Formula	System	Functional	Remark	Result
Ti at the (10-11)[1-210] symmetric tilt grain boundary in hcp Ru	one solute atom per 0.66 nm²	r2SCAN meta-GGA	not checked against measurements	free-surface segregation energy from a substitutional site in bulk Ru (negative if bound) (solute left where the cleavage finds it) -0.21 eV
Al at the Ru/TiN coincidence phase boundary, (0001) plane of Ru against the N-terminated (111) plane of TiN	1 solute per 1.01 nm², 16:13 surface unit cell match, twist angle 13.9°, TiN strain 0.3% and 0.3%	r2SCAN meta-GGA	not checked against measurements; an idealized interface, with no sites tried inside the TiN	free-surface segregation energy from a substitutional site in bulk Ru (negative if bound) (solute on the TiN fracture surface) -1.28 eV
interfacial Cu at coincident Ru(0001)/TaN(0001) (WC type, Ta-terminated)	1 solute per 1.01 nm², 16:13 surface unit cell match, twist angle 13.9°, TaN strain 2.2% and 2.2%	r2SCAN meta-GGA	not checked against measurements; an idealized interface, with no sites tried inside the TaN; the host has moments that may be an artifact; the conductor would break within itself first	free-surface segregation energy from a substitutional site in bulk Ru (negative if bound) (solute on the Ru fracture surface) -0.84 eV
S at the coincidence interface of Ru(0001) with β-Si3N4(0001)	one solute atom per 1.58 nm², matched at 25:3 surface cells, rotated by 30°, Si3N4 strained by 2.6% and 2.6%	r2SCAN meta-GGA	not checked against measurements; an idealized interface, with no sites tried inside the Si3N4; includes a transfer of charge that parted faces wouldn't have	free-surface segregation energy from a substitutional site in bulk Ru (negative if bound) (solute on the Si3N4 fracture surface) -2.27 eV